Simulation summary

Calculations on Mg2YAg (F-43m) with r²SCAN yield a bulk elastic modulus of 55 GPa.
With HSE06, we obtain for Mn2N (P63/mmc) (remark: without LO-TO splitting) a highest Γ-point phonon frequency of 637 cm⁻¹.
With LDA, we obtain for Al3GaPSb3 (Pm) a calculated direct band gap of 0.586 eV.
With PBEsol, we obtain for NaYS2 (P2/m) an ε(0) of 14.